DFT results

Compound & Symmetry & Theory & Result \\
\hline
PdMoTi2 & P4/mmm & r2SCAN & width of the hyperbolic range of photon energy 0.00 eV; chroma C* 7; lightness L* 83.3; redness a* -3; yellowness b* 7; least plasma energy over polarisations 3.68 eV \\
hexagonal Sb2Te & - & r²SCAN+D4 & width of the hyperbolic range of photon energy 0.00 eV; chroma C* 4; lightness L* 87; redness a* 1; yellowness b* -4; share of sunlight that a flat surface absorbs 33 % \\
RhPrCa2 & Cmcm & r2SCAN & width of the hyperbolic range of photon energy 0.00 eV; chroma C* 3; lightness L* 78; redness a* 3; yellowness b* 0.0; least plasma energy over polarisations 1.85 eV \\
W2C & P-31m & r2SCAN & width of the hyperbolic range of photon energy 0.00 eV; chroma C* 1; lightness L* 77; redness a* 0.00; yellowness b* 1; least plasma energy over polarisations 5.02 eV \\
Hf3As2 & Pnma & r2SCAN & width of the hyperbolic range of photon energy 0.00 eV; chroma C* 6; lightness L* 74.6; redness a* 0.00; yellowness b* 6; least plasma energy over polarisations 2.06 eV \\
Bi3Np & Pm-3m & r2SCAN & width of the hyperbolic range of photon energy 0.00 eV; chroma C* 3; lightness L* 86; redness a* -1; yellowness b* 3; least plasma energy over polarisations 5.42 eV \\
Ti3Re2Cd & P4/mmm & r2SCAN & width of the hyperbolic range of photon energy 0.00 eV; chroma C* 5; lightness L* 80; redness a* -1; yellowness b* 5; least plasma energy over polarisations 3.13 eV \\
koutekite (Cu5As2) & - & r2SCAN & width of the hyperbolic range of photon energy 0.00 eV; chroma C* 7; lightness L* 76; redness a* -3; yellowness b* -6; least plasma energy over polarisations 4.65 eV \\
NiGaSn & F-43m & r2SCAN & width of the hyperbolic range of photon energy 0.00 eV; chroma C* 13; lightness L* 80; redness a* -8; yellowness b* -10; least plasma energy over polarisations 7.33 eV \\
RuNd2C4 & Ibam & r2SCAN & width of the hyperbolic range of photon energy 0.04 eV; chroma C* 2; lightness L* 71; redness a* -1; yellowness b* 2; least plasma energy over polarisations 1.41 eV \\
AlMnFe2 & I4/mmm & r2SCAN & width of the hyperbolic range of photon energy 0.00 eV; chroma C* 5; lightness L* 79; redness a* 5; yellowness b* -1; least plasma energy over polarisations 1.74 eV \\
GaZnBa & P-6m2 & r2SCAN & width of the hyperbolic range of photon energy 0.04 eV; chroma C* 13; lightness L* 76; redness a* 6; yellowness b* 11; least plasma energy over polarisations 2.01 eV \\
UEr4C4 & C2/m & r2SCAN & width of the hyperbolic range of photon energy 0.00 eV; chroma C* 2; lightness L* 70.4; redness a* 1; yellowness b* 2; least plasma energy over polarisations 1.22 eV \\
Pd6Te & R-3m & r2SCAN & width of the hyperbolic range of photon energy 0.00 eV; chroma C* 4; lightness L* 81; redness a* 2; yellowness b* 4; least plasma energy over polarisations 3.91 eV \\
Ga2Cu2Ca & I4/mmm & r2SCAN & width of the hyperbolic range of photon energy 0.00 eV; chroma C* 9; lightness L* 86; redness a* -4; yellowness b* 8; least plasma energy over polarisations 6.46 eV \\
SnHfSc & P63/mmc & r2SCAN & width of the hyperbolic range of photon energy 0.00 eV; chroma C* 3; lightness L* 75; redness a* 3; yellowness b* -1; least plasma energy over polarisations 2.90 eV \\